Calculated properties

Crystal  Symmetry  Method  Remark  Average volume per atom [Å^3/atom]
TlGa3Al2P6  P3m1  rSCAN  doubtful: the cell isn't fully relaxed  21
V2Ni  C2/m  SG4  -  12